First-principles data

HSE06 run on LaAgOSe (space group P4/nmm), +1% uniaxial strain along [001] finished: lowest optical-branch frequency at the BZ center (negative for an imaginary mode) = 42.15 cm-1
PET-MAD-S 1.6 (machine-learned potential) run on Sc₂InAl₃N₆ (space group P3m1, trigonal) finished: lowest optical-branch frequency at the BZ center (negative for an imaginary mode) = 98.28 cm-1, mean phonon thermal conductivity κ_ph at a temperature of 300 K = 9.318 W/mK, lattice thermal conductivity κ_⊥ (normal to c) at room temperature = 9.797 W/mK, κ_L,c(300 K) = 8.360 W/mK, average lattice thermal conductivity of the isotopically pure crystal at room temperature = 9.328 W/mK
PET-OMat-S (machine-learned potential) run on Ba₂Rh (space group P6₃mc, hexagonal) finished: lowest optical-branch frequency at the BZ center (negative for an imaginary mode) = -25.05 cm-1
r2SCAN run on NiSn (space group P6₃/mmc, hexagonal), with the lattice vectors of AuSn finished: lowest optical-branch frequency at the BZ center (negative for an imaginary mode) = 45.94 cm-1